Simulation summary

HSE06 predicts that Rh on Si's site in 3C-SiC [F-43m] (in its lowest form at each charge) (remark: the spin is unsure; a charge isn't stable at this strain; not checked against measurements) has a transition level above the valence band top at a hydrostatic volume change of -1.5% (0/-1) of 2.218 eV, a transition level above the valence band top at -2% biaxial strain in the (001) plane in the most favourable orientation (0/-1) of 2.206 eV, a transition level above the valence band top at +2% biaxial strain in the (001) plane in the most favourable orientation (0/-1) of 1.932 eV, a transition level above the valence band top at -1% strain under uniaxial stress along [110] in the most favourable orientation (0/-1) of 2.144 eV and a transition level above the valence band top at +1% strain under uniaxial stress along [110] in the most favourable orientation (0/-1) of 2.153 eV.

transition-state theory on r²SCAN-D4//ωB97M-V predicts that the gas-phase reaction MoHI3 → MoI2 + HI (remark: not checked against measurements; the products need a change of spin) has a log10 of the high-pressure rate constant in s⁻¹ (200 °C) of -13.9, a log10 of the high-pressure rate constant in s⁻¹ (300 °C) of -9.0 and a log10 of the high-pressure rate constant in s⁻¹ (400 °C) of -5.5.

HSE06 gives Al on Ga's site next to a vacancy of Ga in beta-Ga2O3 [C2/m] (charge -1, spin 1, on the Ga site with 4 O at a mean 1.84 Å and the Ga site with 4 O at a mean 1.84 Å, about C2h symmetry, nucleus: Ga with 4 O at 1.82 to 1.88 Å, 3.23 Å from the atom with the most spin, mean of 4 alike) a quadrupole coupling eQVzz/h of ⁶⁹Ga of 15.3 MHz, a field-gradient asymmetry η of 0.60 and a net spin on the atom (in its Voronoi cell) of -0.001 electrons.

PBEsol predicts that HfO2:Si (Pca2₁, Si on 6.25% of cation sites) ((001) thin film, in-plane biaxial strain +1%, one Hf30Si2O64 quasirandom supercell, homogeneous ferroelectric switching along the Pbcm path in which O²⁻ penetrates the cation planes) (remark: not checked against measurements; the polar phase is strongly distorted) has a switching barrier of 205.3 meV per formula unit, an energy of the reversed state relative to the start, with the dopants left in place of -0.9 meV per formula unit and a spontaneous polarization (half the charge switched along c) of 83.5 μC/cm².

LAK on r²SCAN geometries gives an In atom (bonded to 6 O; 3.80 Å from the defect) at an O vacancy (charge +2; the missing O was bonded to 4 In; nearest metals In at 2.0 Å, In at 2.1 Å, In at 2.3 Å, In at 2.6 Å and In at 3.4 Å) in amorphous In-Zn-O with In:Zn = 2:1 (remark: such values missed their lab check, which had only other elements; a learned potential made the glass) a quadrupole coupling C_Q of ¹¹⁵In of -242 MHz.

rev-vdW-DF2 gives the reaction Mo(CH2CHCHCH2)3(g) + 8 O2(g) → Mo(s) + CH2CHCHCH2(g) + 8 CO2(g) + 6 H2(g) (remark: this method missed its lab check, putting depositions too far uphill) an electronic reaction energy of -32.09 eV, a reaction free energy with each gas at 1 bar (200 °C) of -36.55 eV, a reaction free energy with each gas at 1 bar (300 °C) of -37.30 eV and a reaction free energy with each gas at 1 bar (400 °C) of -38.07 eV.

r²SCAN with a full core hole gives an O atom (neighbours Ga at 1.86 Å (which has 4 O), Ga at 1.87 Å (4 O), In at 2.23 Å (5 O)) in amorphous InGaZnO4 of low density (5.24 g/cm³) (defect-free, quenched sample 3, 1 eV broadening, energy scale calibrated to ZnO's measured peak) (remark: such values missed their lab check; a learned potential made the glass) an onset of the O K-edge absorption (where the cross-section reaches 0.25 Mb) of 532.54 eV, a centroid of the O K-edge absorption (over 528 to 548 eV) of 538.25 eV, a peak energy of the O K-edge absorption (1st of 2 peaks) of 534.0 eV and a peak energy of the O K-edge absorption (2nd of 2 peaks) of 536.1 eV.

r2SCAN gives an O atom (bonded to 4 Zn; 3.51 Å from the defect) at an O vacancy (charge 0; the missing O was bonded to 1 In and 3 Zn; nearest metals Zn at 1.6 Å, Zn at 1.8 Å, In at 1.9 Å, Zn at 3.1 Å and Zn at 3.2 Å) in amorphous In-Zn-O with In:Zn = 1:3 (remark: not checked against measurements; a learned potential made the glass; it may ionize in a larger cell; with the core hole its sign may differ) an initial-state O 1s binding-energy shift (relative to its element's mean in the defect-free film) of -0.10 eV and an initial-state O 1s binding-energy shift (relative to the same atom without the defect) of -0.04 eV.

harmonic transition-state theory on RPBE//rev-vdW-DF2 gives CH3NH(a) → CH2NH(a) + H(a) on the Si-terminated (111) face of TiSi2, Strukturbericht C54 a log10 of the forward rate constant in s⁻¹ (200 °C) of -1.4, a log10 of the forward rate constant in s⁻¹ (300 °C) of 1.0, a log10 of the forward rate constant in s⁻¹ (400 °C) of 2.8 and a log10 of the backward rate constant in s⁻¹ (300 °C, per site at unit coverages) of 5.0.

ωB97M-V//ωB97X-D3(BJ) predicts that gaseous MoOCl(NEt2)⁻ (anion of: chloro(diethylamido)oxomolybdenum) has a ground-state spin multiplicity of 2.

harmonic transition-state theory on rev-vdW-DF2 gives the cleavage of adsorbed HCN into adsorbed CH and one N adatom on the (N,Ti)-terminated (100) face of TiN (remark: this method missed its lab check on barriers) a log10 of the forward rate constant in s⁻¹ (200 °C) of -14.4, a log10 of the forward rate constant in s⁻¹ (300 °C) of -9.7, a log10 of the forward rate constant in s⁻¹ (400 °C) of -6.4, a log10 of the backward rate constant in s⁻¹ (300 °C, per site at unit coverages) of 5.5 and a log10 of the reaction probability per collision from the gas (300 °C) of -20.8.

ωB97M-V//ωB97X-D3(BJ) gives the silylation channel of the gas-phase Ti(CH3)Cl3 + SiH4 reaction leading to Ti(SiH3)(CH3)Cl2 + HCl (remark: not checked against measurements) an activation enthalpy at 298 K (from separated reactants, singlet path) of 189.8 kJ/mol.